First-principles data

| compound | system | method | net spin moment of the cell [μB] | largest spin moment on one atom [μB] |
|---|---|---|---|---|
| demicheleite-(Cl) (BiSCl) | Ge-for-Bi substitution, 1 of 8 replaced | HLE17 | 0.998 | 0.291 |